First-principles data

When Cr migration by the vacancy mechanism in V2N (P-31m) (on V's site, paired with a vacancy of V) is calculated with DFT (r2SCAN) (remark: not checked against measurements; activation energies built on it missed their lab check), the Em in the (001) plane is 2.42 eV, the upper bound on the 3D migration barrier is 2.66 eV and the peak energy of the highest impurity–vacancy exchange step, measured from the most strongly bound impurity–vacancy pair is 2.29 eV.
When a short-circuited SrVO3(001)/ZrO2(001)/SrVO3(001) capacitor with a polar Pca2_1 film and VO2-terminated electrodes (8 metal-cation planes, cubic perovskite SrVO3 coherently strained to the film, abrupt and single-domain, polarization relative to the cubic fluorite phase) is calculated with spin-polarized r2SCAN+rVV10 on geometries relaxed without spin (remark: the same calculation in r2SCAN+rVV10 missed its lab check; the electrode is strained by up to 6.3%; an electrode reconstructed; sensitive to spin; includes any change in the interface's bonding), the electron barrier change ΔΦn upon polarization switching (away from the electrode minus toward it) is -1.12 eV.
When a Br atom (in Br2Ti; bonded to Ti; one of 2 alike) of the adsorbed product of the step O-H* + O-TiBr3* → (O)2TiBr2* + HBr (earlier: TiBr4 binds at O-H and loses Br as HBr) on amorphous SiO2 with a surface OH density of 4.1 nm⁻² (adsorption density 0.69 nm⁻²) is calculated with PBEsol ΔSCF on r2SCAN+rVV10 geometries (remark: not checked against measurements; one small patch, and a learned potential made the glass; the surface is metastable, as it has a lower form; the product may have lower forms), the Br 3d5/2 XPS chemical shift referenced to the Br atom bonded to Ti in the free TiBr4 molecule is -0.89 eV.
When F2 adsorbed on Ge(100)-(2×1), with one OH and one H on each dimer, and every OH on the same side of the row (coverage 0.78 per nm², reacted: split into 2 × F (on Ge), 1 F-F bond opened) is calculated with r2SCAN+rVV10, the net Bader charge on the adsorbate's original atoms is -1.47 e and the E_vac(after adsorption) − E_vac(before adsorption) is 0.22 eV.
We ran hybrid DFT (HSE06) on a defect pair of an oxygen substitutional on nitrogen and a scandium substitutional on aluminum in wurtzite aluminum nitride (lowest-energy structure taken separately for each charge) (remark: not checked against measurements) and found that its (0/-1) level relative to the valence band maximum is 5.14 eV, its pressure coefficient of ε(0/-1) − EV is 30 meV/GPa and its pressure coefficient of EC − ε(0/-1) is 13 meV/GPa.
When the aqueous equilibrium [Pt(OH)4(H2O)2] + C2H8N2 ⇌ [Pt(C2H8N2)(OH)4] + 2 H2O (ligand, in any protonation state: ethylenediamine) is calculated with r2SCAN-D4/SMD//B3LYP-D4 with no outer waters (remark: not checked against measurements, and ωB97M-V/SMD's mean absolute error on binding constants is 9.3 log units), the decimal logarithm of the equilibrium constant K at 25 °C is 29.2.
We ran DD-PBE0 on O_i in a-InGaZnO4 (at a site where it rests at charge 0 as a peroxide ion, with O bonded to Ga at 1.87 Å, Zn at 2.24 Å, and O bonded to Zn at 2.02 Å, Zn at 2.17 Å, In at 2.31 Å, Fermi level at the conduction band minimum, against ½O2) (remark: a learned potential made the glass; not checked against measurements, and a related check on crystals missed; one site in one model) and found that its E_form, charge state -2 is -1.77 eV.
We ran r2SCAN+rVV10 on the reaction ZnEt* → Zn* + Et* (further dissociation; following ZnEt2 → ZnEt* + Et*; the grafted Zn is bonded to one O of the surface) on bare wz-ZnO(10-10) surface (in-plane supercell area 1.34 nm²) and found that its d(C-Zn) of the new bond, product is 1.98 Å and its d(Zn-O) of the new bond, product is 1.86 Å.
When SiH2I adsorbed on Si-terminated IrSi(011) (axes b < a < c) precovered with 5.1 F per nm² (1.57 nm² cell) is calculated with rev-vdW-DF2 (remark: a bond is so stretched that an adsorbate may be little more than its pieces; an adsorbed state may be short-lived), the shortest adsorbate-to-substrate Si–Ir bond distance is 2.30 Å, the shortest adsorbate-to-substrate H–Ir bond distance is 1.68 Å, the shortest adsorbate-to-substrate I–Ir bond distance is 2.75 Å, the adsorbate Si–H bond length is 1.49 Å and the adsorbate Si–I bond length is 2.75 Å.
When a 6-atom Re cluster on the bare m-HfO2(-111) surface (lowest-energy structure lying parallel to the surface) is calculated with r2SCAN+rVV10 (remark: the flat form isn't level), the shortest Re-Re distance in the cluster is 2.28 Å, the d_min(O_surf) is 1.99 Å, the net atomic charge summed over the cluster, Bader method is 0.42 e, the cluster net spin magnetic moment from Hirshfeld analysis is 0.0 Bohr magnetons and the cluster/support interaction energy with the isolated cluster kept at its adsorbed geometry (positive for attraction) is 9.95 eV.
When solid Ce2(dme)3(hfac)6 (molecular crystal, space group P21/c, 2 formula units per primitive cell, an ordered model of a disordered crystal) is calculated with rev-vdW-DF2 (remark: this method missed its lab check on differences between like compounds; this functional's sublimation energies depend on the pseudopotentials), the energy of sublimation in the static-lattice approximation is 241.8 kJ/mol, the sublimation enthalpy at 298 K, estimated as the static lattice energy magnitude minus 2RT is 236.8 kJ/mol, the static sublimation energy without molecular relaxation is 266.5 kJ/mol and the energy of the gas-phase optimised molecule relative to the isolated molecule in its crystal conformation is -24.8 kJ/mol.
When one nitrogen atom introduced into the amorphous Ir45Ta55 structure (single cell, most stable site, Ta neighbors at 2.08, 2.12, 2.18, 2.23, 2.31, 2.48 Å, ZPE not included) is calculated with PBEsol on rescaled r2SCAN geometries (remark: not checked against measurements; a learned potential made the glass), the incorporation energy per atom at the most stable site (N2 gas reference) is -2.91 eV.